| compound | space group | system | functional | remark | result |
|---|---|---|---|---|---|
| Mg2CdZnSe4 | I-42m, no. 121 | Li on the Mg site, in the growth that favours it most | r2SCAN+rVV10 with HSE06 band edges | further charges may be stable | energy of formation for net charge +1 with the electron chemical potential at the VBM 1.01 eV; energy of formation for net charge 0 with the electron chemical potential at the VBM 0.97 eV; energy of formation for net charge -1 with the electron chemical potential at the VBM 1.64 eV |
| baddeleyite-type HfO2 | - | Mg-Ta pair (Mg_Hf–Ta_Hf) | r²SCAN | the host may rearrange around Mg_Hf–Ta_Hf(+1) | binding energy E_b ((Mg_Hf-Ta_Hf)^• formed from Mg_Hf^× + Ta_Hf^•, positive means attraction) 0.19 eV |
| Ba2Pd(AsO4)2 | C2/m, no. 12 | (20-1) surface, outermost layer Ba, subsurface O, from the bulk band edges | r²SCAN | - | conduction band minimum below the vacuum level 2.5 eV |
| GeF3 | Fm-3m, no. 225 | (210) surface, outermost layer F, subsurface F and Ge2F2 | r²SCAN | - | scalar surface stress ½ Tr f (positive if tensile) 0.7 N/m |
| SrSc2O4 | Cmcm, no. 63 | (130) surface, outermost layer SrO, subsurface 2 O, from the bulk band edges | r²SCAN | - | valence band maximum below the vacuum level 4.8 eV |
| Zr4CN3 | Pm-3m, no. 221 | neutral N vacancy defect, N-rich | r²SCAN | - | defect formation energy 3.7 eV |
| MgCd3Te4 | Amm2, no. 38 | Te vacancy defect, site 2b at 0.5 0 0.62 | DD-RSH-CAM | further charges may be stable | (2+/0) level relative to the valence band maximum 1.27 eV; (2+/0) level's depth below the conduction band minimum 1.11 eV |
| wurtz-stannite Cu2HgSiSe4 | - | Si on the Cu site | r2SCAN with HSE06 band edges | further charges may be stable | (3+/1+) level relative to the valence band maximum 0.27 eV; (3+/1+) level's depth below the conduction band minimum 0.77 eV |